| crystal | space group | case | theory | remark | result |
|---|---|---|---|---|---|
| Au₅MgP | P4/mmm, #123 | - | PET-OMat-S (machine-learned potential) | - | C44 12.68 GPa; Poisson's ratio νH in the Hill approximation 0.430; vL (polycrystal) 3.089 km s⁻¹; isotropic aggregate VS 1.083 km s⁻¹; Debye temperature (elastic) 139.2 K |
| GaIn₂PAs₂ | I4̄m2, #119 | - | MACE-MPA-0 (machine-learned potential) | - | C44 38.35 GPa; Poisson's ratio νH in the Hill approximation 0.311; empirical Vickers hardness estimate 3.910 GPa; vL (polycrystal) 4.358 km s⁻¹; isotropic aggregate VS 2.281 km s⁻¹; Debye temperature (elastic) 254.2 K |
| SrCaFeGeO6 | I-4m2 | - | PBEsol+SOC | - | magnetic moment 0.35 Bohr magnetons per atom |
| VPSe | Immm, #71 | (001) biaxial strain, ε = +0.75% | r2SCAN meta-GGA | - | D(E) averaged from about 0.2 eV below to about 0.2 eV above EF 0.361 states/eV per atom; spin polarisation near the Fermi level 58.34 %; largest atomic spin magnetic moment 0.946 Bohr magnetons; strain energy per atom 1.035 meV atom⁻¹; ⟨σ∥⟩ (tension positive) 1.698 GPa |
| CoRhScGe | F4̄3m, #216 | P = 15 GPa | LAK | - | D(E) averaged from about 0.2 eV below to about 0.2 eV above EF 0.276 states/eV per atom; average electron speed at the Fermi level 5.266 10⁵ m/s; spin polarisation near the Fermi level 85.60 %; largest atomic spin magnetic moment 1.264 Bohr magnetons |
| TaMnPd6 | P4/mmm | - | PET-OMat-S (machine-learned potential) | - | B0 167 GPa |
| SnNiPd | P4/nmm, #129 | - | vdW-DF2 | - | volume per atom 18.1 Å^3/atom |
| WMoV₄Ti₂Si₄ | Cm, #8 | - | HISS+SOC | - | computed Eg 0.00 eV |
| SnGe5Si2 | Pmm2 | - | GFN1-xTB (tight binding) | - | volume per atom 24.6 Å^3/atom |
| TiCdBaSe₄ | P2₁/m, #11 | +2% biaxial strain parallel to (100), zero out-of-plane strain | r2SCAN meta-GGA | doubtful | me* 1.71 mₑ |
| RuIr₅Ta₂Ge₄ | I4/mmm, #139 | +2.4% biaxial strain parallel to (001), zero out-of-plane strain | r2SCAN meta-GGA | - | D(E) averaged from about 0.4 eV below to about 0.4 eV above EF 0.522 states/eV per atom; ⟨σ∥⟩ (tension positive) 12.40 GPa |
| AlB₂N₂Sb | Imm2, #44 | - | DFT (PBEsol) | - | formation energy per atom -0.39 eV atom⁻¹ |
| NbRb₂O₃F | I4mm, #107 | - | DFT (PBEsol) | - | lowest optical phonon frequency at Γ (imaginary shown as negative) -39.42 cm^-1; direction-averaged optical dielectric constant 3.857; n∞ (orientational average) 1.964; extraordinary minus ordinary refractive index -0.353 |
| ullmannite-type BiIrSe | - | - | GLLB-SC | - | direction-averaged hole mass mh (harmonic mean) 0.304 mₑ |
| SnZn₄Au₅ | P4/mmm, #123 | - | HSE06 hybrid DFT | doubtful | D(E) averaged from about 0.2 eV below to about 0.2 eV above EF 0.233 states/eV per atom |
| Pd₂PtCoSi₅ | P3m1, #156 | - | HSE06 hybrid DFT | doubtful: it includes the strain energy of another functional's geometry | formation energy per atom -0.30 eV atom⁻¹ |
| InIrY | C2/m, #12 | - | HSE06 hybrid DFT | - | lowest optical phonon frequency at Γ (imaginary shown as negative) 69.51 cm^-1 |
| AlFe₇ | I4/mmm, #139 | - | WC | doubtful: it includes the strain energy of another functional's geometry | formation energy per atom -0.08 eV atom⁻¹ |
| SnGeGa₄Se₈ | R3m, #160 | - | AM05 | doubtful: it includes the strain energy of another functional's geometry | formation energy per atom -0.33 eV atom⁻¹ |
| SnAl₂PbO₆ | P4/mmm, #123 | - | SevenNet-l3i5 (machine-learned potential) | - | volume per atom 10.8 Å^3/atom |
| Fe₃CrTe₄ | P4̄3m, #215 | - | r2SCAN+SOC | - | computed Eg 0.00 eV |
| Cu₂AgO₄ | Imma, #74 | (010) biaxial strain, ε = -1.5% | WC | - | D(E) averaged from about 0.4 eV below to about 0.4 eV above EF 0.462 states/eV per atom |
| orthorhombic calcium zirconate | - | P = 4 GPa | BLYP | - | computed direct gap Eg,dir 4.166 eV |
| C5H4P2O3Te2 | P-1 | - | rVV10 | - | formation energy per atom -0.08 eV atom⁻¹ |